Computed values

With HSE, we obtain for ordered Mg0.25Cd0.5Zn0.25O in R3m ([0001], [11-20] shear strain component = +3.6%) (remark: without LO-TO splitting) a highest Γ-point phonon frequency of 615 cm-1.
With PET-OMAD-S (machine-learned potential), we obtain for ordered Ga0.5Al0.5As in P21/m (remark: without LO-TO splitting) a highest Γ-point phonon frequency of 345 cm-1.
Calculations on osbornite (TiN) (under biaxial strain of +2% in the (111) plane, other dimensions fixed) with MEAM (force field) (remark: without LO-TO splitting) yield a highest Γ-point phonon frequency of 513 cm-1.
Calculations on molybdenum palladium nickel germanide (MoPdNi2Ge2) in P4mm (-1.5% axial strain in the [001] direction) with r²SCAN (remark: without LO-TO splitting) yield a highest Γ-point phonon frequency of 284 cm-1.
With GGA-PBEsol, we obtain for Ge2Sn2S3Se in R3m (+1.12% shear strain between [1-100] and [0001]) (remark: without LO-TO splitting) a highest Γ-point phonon frequency of 245 cm-1.
With PET-OMat-S (machine-learned potential), we obtain for intermetallic CaPd2Sn in R-3m (+1.5% axial strain in the [1-100] direction) (remark: without LO-TO splitting) a highest Γ-point phonon frequency of 214 cm-1.
Calculations on Pb4GeSn3 in Cmm2 (+2.4% uniaxial strain along [001]) with PET-MAD-S 1.6 (machine-learned potential) (remark: without LO-TO splitting) yield a highest Γ-point phonon frequency of 198 cm-1.
Calculations on ordered Hf0.5Zr1.5Cu in P4mm (using the HfZr3Au2 cell parameters) with r²SCAN (remark: without LO-TO splitting) yield a highest Γ-point phonon frequency of 181 cm-1.
With r²SCAN, we obtain for calcium vanadium nitride (Ca3VN3) in Cmcm (remark: without LO-TO splitting) a highest Γ-point phonon frequency of 776 cm-1.
Calculations on CuNi2Co3 in P4/mmm (on the lattice of PtNi2Co3) with MACE-MPA-0 (machine-learned potential) (remark: without LO-TO splitting) yield a highest Γ-point phonon frequency of 214 cm-1.
Calculations on cobalt germanide (CoGe) in Pnma (-1% isotropic strain within the (010) plane) with PET-OMAD-S (machine-learned potential) (remark: without LO-TO splitting) yield a highest Γ-point phonon frequency of 302 cm-1.
With PET-OMat-S (machine-learned potential), we obtain for hafnium gallium silicide (Hf4Ga3Si5) in Cm (remark: without LO-TO splitting) a highest Γ-point phonon frequency of 359 cm-1.